Calculated properties

Boltzmann equation in r2SCAN, with Y's mass set to 227 gives Y6IrO12 (R-3) (temperature: 300, mass of: Y, mass: 227.0) (remark: without scattering by spins) a b-axis lattice thermal conductivity at 300 K (BTE, r2SCAN) with the atomic mass of one element changed of 4.21 W/m·K and a κL along c at 300 K (r2SCAN BTE, mass of one atomic species changed) of 5.12 W/m·K. Boltzmann equation in r2SCAN, with Ir's mass set to 54.9 predicts that MnIrO4 (I41md) (temperature: 300, mass of: Ir, mass: 54.9) (remark: without scattering by spins) has a b-axis lattice thermal conductivity at 300 K (BTE, r2SCAN) with the atomic mass of one element changed of 44.93 W/m·K and a κL along c at 300 K (r2SCAN BTE, mass of one atomic species changed) of 65.45 W/m·K.